With DFT (r2SCAN), we obtain for a Zn atom (bonded to 3 O; to 4 O without the defect; 2.47 Å from the defect) at an O vacancy (charge 0; the missing O was bonded to 1 In, 1 Ga and 2 Zn; nearest metals Zn at 1.8 Å, Ga at 1.9 Å, In at 2.0 Å, Zn at 2.5 Å and Zn at 3.7 Å) in amorphous InGaZnO4 quenched at 270 K/ps (remark: not checked against measurements; a learned potential made the glass; with the core hole its sign may differ) a Zn 1s binding energy shift without final-state effects, relative to the Zn average in the defect-free film of 0.59 eV and a defect-induced initial-state shift in the Zn 1s binding energy of the same atom of 0.73 eV.